[r2SCAN+rVV10] CdSn3O4 (P21/m, #11), neutral cadmium-on-tin antisite defect (CdSn) (site 2 of 3), 32-atom cell, from the pure elements: formation energy = 1.7 eV
[r2SCAN+rVV10] B6P2AsSb3 (P3m1, #156), neutral antimony interstitial (Sb_i), 48-atom cell, from the pure elements: formation energy = 7.3 eV
[optB86b-vdW] ScAl2N3 (P3m1, #156), neutral missing nitrogen atom (VN) (site 6 of 6), 48-atom cell, from the pure elements (remark: doubtful: it includes the strain energy of another functional's geometry): formation energy = 5.8 eV
[r2SCAN+rVV10] Cd2Zn6S5Se3 (P3m1, #156), neutral zinc interstitial (Zn_i), 48-atom cell, from the pure elements (remark: doubtful: the cells may differ in a second way, such as a distortion that only some of them made, so their differences needn't come from the stated change): formation energy = 2.7 eV
[r2SCAN+rVV10] Ba3FeTa2O9 (P-3m1, #164), neutral iron-on-tantalum antisite defect (FeTa), 30-atom cell, from the pure elements (remark: doubtful: it includes the strain energy of another functional's geometry): formation energy = 4.8 eV
[r2SCAN+SOC] Ti3WMo2B4 (Amm2), neutral Mo-on-Ti antisite (12-fold site), 30-atom cell, from the pure elements: formation energy = 0.6 eV
[HSE06] Ca2Ni4ZnP3 (P-4m2, #115), neutral missing calcium atom (VCa), 30-atom cell, from the pure elements (remark: doubtful: it includes the strain energy of another functional's geometry): formation energy = 3.4 eV
[HSE06] Nb3Ru5B2 (P4/mbm, #127), neutral oxygen interstitial (O_i), 40-atom cell, from the pure elements (remark: doubtful: it includes the strain energy of another functional's geometry): formation energy = -0.4 eV
[PET-MAD-S 1.6 (machine-learned potential)] Ti3AlO (Cmcm, #63), neutral missing aluminum atom (VAl), 30-atom cell, from the pure elements: formation energy = 2.8 eV
[r2SCAN+D3(BJ)] Y4Ag3Ga (R-3m, #166), neutral missing yttrium atom (VY) (next to 7 Ag and 1 Ga), 32-atom cell, from the pure elements: formation energy = 2.3 eV
[PBEsol] CoNiCu2 (R3m, #160), neutral copper-on-nickel antisite defect (CuNi), 36-atom cell, from the pure elements: formation energy = 0.2 eV
[r2SCAN] MgCd2Te3 (Cm, #8), neutral missing cadmium atom (VCd) (site 1 of 4), 36-atom cell, from the pure elements: formation energy = 3.1 eV